DFT results

Calculations on oxygen interstitial close to the amorphous HfO2/amorphous In2O3 interface (3.1 Å into the amorphous HfO2 from interface 1, bonded to 3 Hf at charge 0, bonded to 3 Hf at charge -2) with hybrid DFT (HSE06) (remark: one site in one model; includes a wider rearrangement of the stack; the defect moves or rebonds away from this site; not converged with the cell's size; its depth differs with its charge; this method missed its lab check) yield a trap energy E_T − E_V for the 0/-2 transition, with respect to the a-In2O3 valence band of 1.50 eV, an E_c − E(0/-2), amorphous In2O3 of 0.54 eV, a trap energy E_T − E_V for the 0/-2 transition, with respect to the a-HfO2 valence band of 1.76 eV and an E_c − E(0/-2), amorphous HfO2 of 3.79 eV.